Computed values

* amorphous Si3N4 with 4.3 NH2 and 4.3 NH per nm², reaction N-H* + Ru(EtCp)2 → N-Ru(EtCp)* + EtCpH (Ru(EtCp)2 = bis(ethylcyclopentadienyl)ruthenium) at a full inhibitor layer of acetic acid (bound by AcOH + NH2* → C2H3O2* + NH3; 4.3 per nm²), 1.16 nm² cell: rev-vdW-DF2//r2SCAN+rVV10 (remark: not checked against measurements; its edge-sharing tetrahedra may be unusually reactive; one patch of a glass that a learned potential made; the slab has a lower form) reaction energy with the products still adsorbed, referenced to the separated reactants 1.56 eV, reaction energy from the separated reactants to the separated products 2.21 eV
* gaseous MoCl3Br2, name: dibromotrichloromolybdenum: ωB97X-D3(BJ) shortest Mo–Cl bond length (central atom to ligand) 2.179 angstrom, center-to-ligand d<sub>max</sub>(Mo–Cl) 2.274 angstrom, center-to-ligand Mo-Br separation 2.381 angstrom, Br–Mo–Br angle 126 degrees, smallest bromine–molybdenum–chlorine angle 87 degrees, max. bond angle Br-Mo-Cl 117 degrees
* SiO<sub>2</sub>/Si<sub>0.5</sub>Ge<sub>0.5</sub>(001) strained to Si, Si dangling bond (backed by two Si and one Ge, a model of the Pb1 centre) near the interface, 1.0 Å into the Si0.5Ge0.5 from interface 1, total charge 0, reaction: Si-H → bare Si + H in a nearby bond: DFT-HSE06 (remark: one path at one site in one model; this method missed its lab check) forward barrier height 2.65 eV, activation energy for the reverse reaction, E<sub>a</sub>,r 0.67 eV, energy of reaction (final minus initial state) 1.98 eV
* CH3Br adsorbed on Mo/N-terminated β-Mo2N(001): rev-vdW-DF2 minimum bond length from adsorbed-species bromine to surface molybdenum 2.66 angstrom, intra-adsorbate C–H bond length 1.09 angstrom, intra-adsorbate C–Br bond length 2.01 angstrom
* RuAl(110) (clean surface), C atom (in C6H18N3Si; bonded to 3 H and N; one of 6 alike) of reacted SiH(NMe2)3 (split into C6H18N3Si (on Ru) and H (on Ru)), coverage 1.00 per nm²: PBEsol ΔSCF on r2SCAN+rVV10 geometries (remark: not checked against measurements; other products may be lower; the hole is probably overscreened in this small cell; a charge-transfer final state, so the main line may lie higher) C 1s core-level shift relative to C bonded to 3 H and N in gas-phase SiH(NMe2)3, with the work function of the adsorbate-free surface added -0.45 eV
* CsCl-type PdSc: DFT-PBEsol (remark: not checked against measurements) product of bulk resistivity and electron mean free path, ρ₀λ, for constant mean free path 7.60 ×10⁻¹⁶ Ω m²
* Mo(110) (clean surface), surface Mo atom (bonded to 10 Mo, and to Al of the adsorbate; level with the adsorbate-free surface's top heavy atom) beside reacted AlMe2Cl (split into C2H6Al (on Mo) and Cl (on Mo)), coverage 0.89 per nm²: PBEsol ΔSCF on r2SCAN+rVV10 geometries (remark: its lab check passed, but had no case like this; other products may be lower) Mo 3d5/2 XPS peak position on a Fermi-referenced binding-energy scale calibrated with one measured line 227.61 eV, Mo 3d5/2 BE shift from the substrate signal -0.29 eV
* Ag<sub>3</sub>Sb (silver antimonide) in Pmmn, r2SCAN structure, axes a < c < b: r2SCAN + Boltzmann transport with a constant mean free path (remark: this method missed its lab check; the bands' parts of the mean Hall coefficient nearly cancel, so unequal scattering could change even its sign) 1/(e·abs(mean R<sub>H</sub>)) at 295 K 1.26 ×10²² cm⁻³, ratio of Hall mobility to mean free path (in nm) at 295 K 1.66 cm² V⁻¹ s⁻¹
* wurtzite BeO containing 41.7 at.% zinc relative to total cations, stress-free, one quasi-random Be28Zn20O48 cell, single domain: DFT (LDA) (remark: not checked against measurements) effective piezoelectric coefficient d33,f of a clamped film along c 2.58 pm/V
* gas-phase reaction Ir(MeCp)(cod) → Ir(cod) + MeCp, cod: 1,5-cyclooctadiene: PBE0-D3(BJ) (remark: not checked against measurements) 298 K enthalpy of reaction 461.8 kJ/mol, molar reaction entropy at 298 K, 1 bar 217 J/(mol K)
* p(2×2) asymmetric-dimer reconstruction of clean Si(100), Cl atom (in CH3Cl2Si; bonded to Si; one of 2 alike) of reacted SiMeCl3 (split into CH3Cl2Si (on Si) and Cl (on Si)), coverage 0.85 per nm²: PBEsol ΔSCF on r2SCAN+rVV10 geometries (remark: not checked against measurements; other products may be lower) core-level Cl 2p3/2 binding-energy shift (relative to Cl bonded to Si in gaseous SiMeCl3) -1.64 eV
* electron-induced dipolar dissociation of gaseous SiFI<sub>2</sub> into I⁻ and SiFI⁺: B2GP-PLYP-D3(BJ)//ωB97X-D3(BJ) (remark: not checked against measurements) reaction threshold energy from thermochemistry at 0 K 7.88 eV
* 2H-MoS<sub>2</sub> in P6<sub>3</sub>/mmc, nitrogen on the sulfur site (NS), 2H polytype, at the measured lattice, charge -1, atom: S with 3 Mo at 2.41 Å and 1 N at 2.74 Å, 2.7 Å from the defect: DFT-r2SCAN ground-state partial charge on sulfur from Bader analysis -0.62 e, defect-induced change in the Bader charge on sulfur 0.01 e
* amorphous SiO2 with 4.1 OH per nm², reaction Ru(tmm)(CO)3 → Ru(tmm)(CO)2* + CO (Ru(tmm)(CO)3 = tricarbonyl(trimethylenemethane)ruthenium) at a full inhibitor layer of trimethoxy(propyl)silane (bound by Si(nPr)(OMe)3 + H* → SiC5H13O2* + CH4O; 2.8 per nm²), 1.45 nm² cell: rev-vdW-DF2//r2SCAN+rVV10 (remark: not checked against measurements; a structure isn't fully relaxed; from a constrained structure, not a true saddle; one patch of a glass that a learned potential made; the slab has a lower form) transition-state level, with the zero of energy at the separated reactants 6.32 eV, reaction barrier from the adsorbed state 6.72 eV, ΔE<sub>TS</sub>, inhibited minus uninhibited surface, each at its best site 5.23 eV
* wurtzite AlN co-doped with Be (12.5% of cation sites) and Sn (12.5% of cation sites), stress-free, one quasi-random Al36Be6Sn6N48 cell, single domain: r2SCAN+rVV10 (remark: not checked against measurements) piezoelectric coefficient e<sub>33</sub> 1.55 C/m2, piezoelectric coefficient e<sub>31</sub> -0.59 C/m2, piezoelectric coefficient e<sub>15</sub> -0.30 C/m2, piezoelectric modulus e<sub>31</sub>,f of a laterally clamped film -1.08 C/m2
* a-TiO<sub>2</sub> (4.1 OH/nm²), reaction AcOH → OAc* + H* (by O-H scission; AcOH = acetic acid), 1.46 nm² cell, gas at 10 Pa: transition-state theory on optB88-vdW//r2SCAN+rVV10 (remark: r2SCAN+rVV10 missed its lab check on sticking probabilities; one patch of a glass that a learned potential made; the product can fall back, so it assumes a further step that takes 1 s; with estimated vibrations) log10(net TOF / s⁻¹) at 150 °C, without competing reactions -1.8, log10(net TOF / s⁻¹) at 250 °C, without competing reactions -3.7, log10(net TOF / s⁻¹) at 350 °C, without competing reactions -5.5, log10(net TOF / s⁻¹) at 450 °C, without competing reactions -6.7
* pristine monoclinic HfO<sub>2</sub>(001), surface Hf atom (bonded to 4 O, and to N of the adsorbate; 0.8 Å below the adsorbate-free surface's top heavy atom) beside intact adsorbed pyridine, coverage 0.95 per nm²: r2SCAN ΔSCF on r2SCAN+rVV10 geometries (remark: its lab check passed, but had no case like this; the surface is metastable, as it has a lower form; a bond of the surface opens; less sure for a transition metal in a compound) Hf 4f7/2 BE shift from the substrate signal 0.07 eV, Hf 4f7/2 BE shift from the substrate line (initial-state part only) -0.15 eV, core-hole screening contribution to the Hf 4f7/2 BE shift relative to the substrate signal 0.22 eV
* SiH2Cl2 adsorbed on bare Ge(100), with buckled dimers (p(2×2)), coverage 0.78 per nm², reacted: split into SiH2Cl (on Ge) and Cl (on Ge), 1 Si-Cl bond opened: r2SCAN+rVV10 (remark: this method missed its lab check; other products may be lower) reactive adsorption energy from the gas (negative if exothermic) -1.56 eV
* amorphous indium-zinc oxide (1:3 In:Zn), O atom (bonded to 4 Zn; 3.46 Å from the defect) at interstitial H (charge -1; as H on metal; nearest metals Zn at 1.6 Å, Zn at 1.9 Å, In at 2.7 Å, Zn at 2.9 Å and Zn at 2.9 Å): DFT-r2SCAN (remark: such values missed their lab check; a learned potential made the glass; usually not the lowest form at this charge; includes a lasting rearrangement of the glass) ¹⁷O NMR quadrupolar coupling parameter C_Q -1.45 MHz, EFG asymmetry parameter η 0.34
* amorphous In-Ga-Zn oxide (In:Ga:Zn = 1:3:2), Zn atom (bonded to 3 O; to 5 O without the defect; 2.42 Å from the defect) at interstitial H (charge -1; as H on metal; nearest metals Ga at 1.6 Å, Ga at 2.4 Å, Zn at 2.4 Å, Ga at 2.8 Å and Zn at 2.9 Å): DFT-r2SCAN (remark: not checked against measurements; a learned potential made the glass; usually not the lowest form at this charge; includes a lasting rearrangement of the glass; without the cell's charged background, about 0.2 eV higher per unit of positive charge; with the core hole its sign may differ) Zn 1s binding energy shift in the initial-state approximation, relative to the Zn mean in the pristine film 0.75 eV, initial-state Zn 1s core-level binding energy shift relative to the same atom in the defect-free structure 0.91 eV
* H<sub>2</sub>* + Cl* → HCl* + H* on the Ni-terminated δ-Ni<sub>2</sub>Si(100) surface (b < a < c): harmonic transition-state theory on rev-vdW-DF2 (remark: this method missed its lab check on barriers; only an estimate, as no saddle converged) log10(k<sub>f</sub>/s⁻¹) at 200 °C, per site at unit coverages 2.2, log10(k<sub>f</sub>/s⁻¹) at 300 °C, per site at unit coverages 4.1, log10(k<sub>f</sub>/s⁻¹) at 400 °C, per site at unit coverages 5.4, log10 of the reverse reaction rate per site in s⁻¹ at unit coverages and 300 °C 12.6
* In-Ga-Zn oxide (amorphous, 1:2:1 metal atomic ratio), O atom (bonded to 4 In; 2.93 Å from the defect) at an O vacancy holding one H (charge -1; as H on metal; the missing O was bonded to 1 In, 2 Ga and 1 Zn; nearest metals Ga at 1.8 Å, In at 2.0 Å, In at 2.2 Å, Zn at 2.5 Å and In at 3.2 Å): HSE06 on r2SCAN geometries (remark: such values missed their lab check; a learned potential made the glass; the structure isn't a minimum in HSE06; metals trap two of the electrons, and in HSE06 such forms are almost never as stable as charge +1) ¹⁷O NMR quadrupolar coupling parameter C_Q 2.58 MHz
* low-density a-InGaZnO<sub>4</sub> (ρ = 5.24 g/cm³), O atom (neighbours Ga at 1.78 Å (which has 4 O), Ga at 1.88 Å (5 O), Zn at 2.01 Å (4 O); 2.55 Å from the defect) at an O vacancy holding one H (charge -1; as H on metal; the missing O was bonded to 1 Ga and 2 Zn; nearest metals Zn at 1.6 Å, Ga at 1.7 Å, Zn at 2.1 Å, Zn at 2.8 Å and Zn at 3.7 Å): HSE06 ΔSCF on r2SCAN geometries (remark: not checked against measurements; a learned potential made the glass; it may ionize in a larger cell; metals trap two of the electrons, and in HSE06 such forms are almost never as stable as charge +1; without the cell's charged background, about 0.2 eV higher per unit of positive charge) O 1s XPS binding energy shift vs. the mean over O atoms in the defect-free film -0.93 eV
* one-layer-thick CuInP<sub>2</sub>S<sub>6</sub> sheet with a CuInP<sub>2</sub>S<sub>6</sub>-type crystal structure, relaxed from a polar start, dipole pointing up: DFT-r2SCAN (remark: not checked against measurements; another form is lower than the polar one) lattice constant 6.114 angstrom, distance between the top and bottom atomic planes 3.36 angstrom, out-of-plane 2D polarization (positive upward) 4.470 pC/m, V(top vacuum) − V(bottom vacuum) 0.505 V
* gas-phase dissociative ionization e⁻ + SrMe2 → SrMe⁺ + CH3 + 2 e⁻: CCSD(T)//ωB97X-D3(BJ) (remark: not checked against measurements) reaction threshold energy from thermochemistry at 0 K 7.13 eV
* reaction Ni(tmeda)Cl2* + SiCl3* → Ni(tmeda)Cl* + SiCl4* on Si-terminated NiSi2(111), tmeda: tetramethylethylenediamine: harmonic transition-state theory on RPBE//rev-vdW-DF2 (remark: close to its periodic image, so may depend on the cell's size; the path may rise further; only an estimate, as no saddle converged) log10(k<sub>f</sub>/s⁻¹) at 200 °C, per site at unit coverages 2.1, log10(k<sub>f</sub>/s⁻¹) at 300 °C, per site at unit coverages 3.9, log10(k<sub>f</sub>/s⁻¹) at 400 °C, per site at unit coverages 5.1, log10 of the reverse reaction rate per site in s⁻¹ at unit coverages and 300 °C -1.2
* baddeleyite (ZrO<sub>2</sub>), gold in an interstitial position (Au<sub>i</sub>), in the growth that favours it most, with chemical potentials relative to the elements of 0 eV for Au: r2SCAN with HSE06 band edges (remark: a lower state may be missing; not checked against measurements) energy of formation for net charge +2 with the electron chemical potential at the VBM 0.44 eV, energy of formation for net charge +1 with the electron chemical potential at the VBM 2.56 eV, energy of formation for net charge 0 with the electron chemical potential at the VBM 6.38 eV, energy of formation for net charge -1 with the electron chemical potential at the VBM 9.75 eV, formation energy with the Fermi level at midgap 5.16 eV
* AbA BaB AbA BaB AbA-stacked 5-layer WS<sub>2</sub>, sites lettered from the bottom, anions in capitals: rev-vdW-DF2 with spin-orbit coupling (remark: not checked against measurements) ⟨φ⟩_2 − ⟨φ⟩_1 (layer averages of the electrostatic potential at the atoms, numbered from the lowest layer) 8.1 mV, ⟨φ⟩_3 − ⟨φ⟩_2 (layer averages of the electrostatic potential at the atoms, numbered from the lowest layer) 0.1 mV, ⟨φ⟩_4 − ⟨φ⟩_3 (layer averages of the electrostatic potential at the atoms, numbered from the lowest layer) -0.1 mV, ⟨φ⟩_5 − ⟨φ⟩_4 (layer averages of the electrostatic potential at the atoms, numbered from the lowest layer) -8.1 mV
* pair of neutral Mg and Pb atoms in vacuum, lowest electronic state found, relative to the separate atoms: scalar-relativistic r2SCAN (remark: not checked against measurements; lacks spin-orbit coupling, which matters here) pair potential V(r) at r = 1.6 Å 12.17 eV, pair potential V(r) at r = 1.8 Å 5.496 eV, pair potential V(r) at r = 2 Å 2.035 eV, pair potential V(r) at r = 2.2 Å 0.252 eV, pair potential V(r) at r = 2.4 Å -0.607 eV, pair potential V(r) at r = 2.6 Å -0.956 eV
* organosilicate glass (SiCOH) with CH2 as a quarter of its bridges (modelled as Si32C16O48H32), one Ar atom, at one cell's lowest site, centred 2.85 Å from the nearest atom of the undisturbed glass, closest contact Ar to H 2.88 Å, at rest: r2SCAN+rVV10 (remark: the glass is a bond-switching model) highest harmonic vibrational wavenumber of the guest in the rigid glass 70 cm⁻¹, 2nd highest guest harmonic frequency in the frozen-host approximation 40 cm⁻¹
* interstitial H in amorphous In-Zn oxide (In:Zn = 5:1): DD-PBE0 (remark: a learned potential made the glass; not checked against measurements; some of its traps are shallow in r2SCAN, and may ionise in a larger cell) σ[ε(+1/-1)] over samples, each charge at its lowest-energy site 0.24 eV
* gas-phase dissociative ionization e⁻ + V(O)Me3 → VMe3⁺ (rearranged) + O + 2 e⁻: CCSD(T)//ωB97X-D3(BJ) (remark: not checked against measurements; a large triples correction) reaction threshold energy from thermochemistry at 0 K 13.77 eV